First-principles data

r2SCAN run on Pd2CuAl4 (P4/mmm) (remark: metallic, and in good metals electrons carry most of the heat) finished: Wiedemann–Franz estimate of κ_e at T = 300 K = 99 W m⁻¹ K⁻¹, K/G = 2.61, compressional wave velocity = 5.88 km s⁻¹, S-wave velocity V_S = 2.96 km s⁻¹, Debye sound velocity v_D = 3.32 km s⁻¹, Θ_D = 400 K, minimal lattice thermal conductivity (k_min) = 1.1 W m⁻¹ K⁻¹
r2SCAN run on Rb4BaU3O12 (Im-3m) finished: electron density-of-states effective mass = 23 m_e, conduction-band effective DOS at 300 K = 2.7e+21 per cm³, spacing of the two lowest CBs = 0.00 eV, hole eff. mass = 2.0 m_e, hole DOS mass m_dh = 5.1 m_e, effective density of states in the valence band at 300 K = 2.9e+20 per cm³
r2SCAN+rVV10 run on Sr₂GeS₄ (Pnma) finished: electron density-of-states effective mass = 0.68 m_e, conduction-band effective DOS at 300 K = 1.4e+19 per cm³, spacing of the two lowest CBs = 0.19 eV, hole eff. mass = 0.94 m_e, hole DOS mass m_dh = 1.6 m_e, effective density of states in the valence band at 300 K = 4.9e+19 per cm³
r2SCAN run on Ag₂HgSnF₈ (P2/m) finished: average Bader volume of Ag = 20.2 Å3, average Bader volume of Hg = 21.9 Å3, average Bader volume of Sn = 9.4 Å3, average Bader volume of F = 15.2 Å3